DFT results

compound, case, method, remark, "lowest segregation energy E_seg,min with respect to the most stable solute site in bulk Mo (negative if bound) [eV]"
Al at the Σ13 (431)[-111] symmetric tilt grain boundary in bcc Mo, 0.99 solute atoms per nm², DFT-r2SCAN, this method missed its lab check, -0.15